{"formula": "Ge4NH4Br", "case": "two-dimensional structure", "xc": "PBE", "remark": "doubtful", "valence band maximum below the vacuum level [eV]": 4.5}
{"formula": "WMoS4", "case": "two-dimensional structure", "xc": "rSCAN", "valence band maximum below the vacuum level [eV]": 6.1}
{"formula": "In2Ga2SSe3", "case": "two-dimensional structure, +2.4% in-plane biaxial strain", "xc": "PBEsol", "remark": "doubtful", "valence band maximum below the vacuum level [eV]": 5.8}
{"formula": "molybdenum disulfide", "case": "two-dimensional structure", "xc": "r2SCAN", "valence band maximum below the vacuum level [eV]": 6.1}
{"formula": "MgCdCl4", "case": "two-dimensional structure, +0.75% in-plane biaxial strain", "xc": "r²SCAN+D3(BJ)", "valence band maximum below the vacuum level [eV]": 8.3}
{"formula": "aluminum monosulfide", "case": "two-dimensional structure, constrained to the AlSe lattice", "xc": "LDA", "valence band maximum below the vacuum level [eV]": 5.3}
{"formula": "MnI2", "case": "sheet, on the lattice of CrI2", "xc": "HSE06", "valence band maximum below the vacuum level [eV]": 6.3}
{"formula": "molybdenum ditelluride", "case": "two-dimensional structure", "xc": "rSCAN", "valence band maximum below the vacuum level [eV]": 5.1}
{"formula": "Cr2F3Cl3", "case": "two-dimensional structure", "xc": "PBEsol", "remark": "doubtful", "valence band maximum below the vacuum level [eV]": 6.2}
{"formula": "W2MoS6", "case": "two-dimensional structure", "xc": "HSE06", "valence band maximum below the vacuum level [eV]": 6.2}
{"formula": "SnPtS4", "case": "two-dimensional structure", "xc": "PBE", "valence band maximum below the vacuum level [eV]": 6.1}
{"formula": "GaSbSTe2", "case": "two-dimensional structure", "xc": "r2SCAN", "remark": "doubtful", "valence band maximum below the vacuum level [eV]": 5.7}
{"formula": "TiSn3S8", "case": "two-dimensional structure, constrained to the ZrSn3S8 lattice", "xc": "r2SCAN", "valence band maximum below the vacuum level [eV]": 6.9}
{"formula": "HfZrS2Se2", "case": "two-dimensional structure, -1% in-plane biaxial strain", "xc": "PBE", "valence band maximum below the vacuum level [eV]": 5.9}
{"formula": "InS", "case": "sheet", "xc": "PBE", "valence band maximum below the vacuum level [eV]": 5.7}
{"formula": "CdZnCl4", "case": "two-dimensional structure", "xc": "HSE06", "valence band maximum below the vacuum level [eV]": 8.9}
{"formula": "Ga2Sb2S3Te3", "case": "sheet, on the lattice of Sc2Sb2S3Te3", "xc": "HSEsol", "remark": "doubtful", "valence band maximum below the vacuum level [eV]": 5.4}
{"formula": "PbO", "case": "sheet, +3% uniaxial strain in its plane, at right angles to a shortest lattice vector, other dimensions held", "xc": "PBE", "valence band maximum below the vacuum level [eV]": 4.4}
{"formula": "tin disulfide", "case": "two-dimensional structure, +4% in-plane biaxial strain", "xc": "HSEsol", "valence band maximum below the vacuum level [eV]": 7.6}
{"formula": "gallium nitride", "case": "two-dimensional structure", "xc": "PBEsol", "valence band maximum below the vacuum level [eV]": 5.4}
{"formula": "ZrPtS2Se2", "case": "two-dimensional structure", "xc": "PBEsol", "remark": "doubtful", "valence band maximum below the vacuum level [eV]": 5.4}
{"formula": "Sn3ZnO4", "case": "two-dimensional structure, +4.5% in-plane biaxial strain", "xc": "revPBE+D3(BJ)", "remark": "doubtful", "valence band maximum below the vacuum level [eV]": 5.0}
{"formula": "Cd2SSe", "case": "two-dimensional structure", "xc": "LAK", "remark": "doubtful", "valence band maximum below the vacuum level [eV]": 5.0}
{"formula": "Sn2SSe", "case": "two-dimensional structure", "xc": "PBE", "valence band maximum below the vacuum level [eV]": 4.5}
{"formula": "tin monoxide", "case": "two-dimensional structure, +3% uniaxial strain along the shortest lattice vector, other dimensions fixed", "xc": "PBEsol", "valence band maximum below the vacuum level [eV]": 5.4}
{"formula": "aluminum nitride", "case": "two-dimensional structure, uniaxial strain of +1.6% parallel to the shortest primitive vector", "xc": "PBE", "valence band maximum below the vacuum level [eV]": 5.3}
{"formula": "Re2MoS5Se", "case": "sheet", "xc": "PBEsol", "remark": "doubtful", "valence band maximum below the vacuum level [eV]": 4.8}
{"formula": "SnSeS", "case": "two-dimensional structure", "xc": "HSE06@PBE", "valence band maximum below the vacuum level [eV]": 6.6}
{"formula": "Sb2Te3", "case": "sheet", "xc": "HSE06", "valence band maximum below the vacuum level [eV]": 5.1}
{"formula": "SnSe", "case": "sheet, +4.5% biaxial strain in its plane", "xc": "revPBE", "valence band maximum below the vacuum level [eV]": 4.6}
{"formula": "Mo2SSe3", "case": "two-dimensional structure, +0.75% in-plane biaxial strain", "xc": "PBE", "remark": "doubtful", "valence band maximum below the vacuum level [eV]": 5.6}
{"formula": "Hf2ZrS2Se4", "case": "two-dimensional structure, -1% in-plane biaxial strain", "xc": "PBE", "valence band maximum below the vacuum level [eV]": 5.6}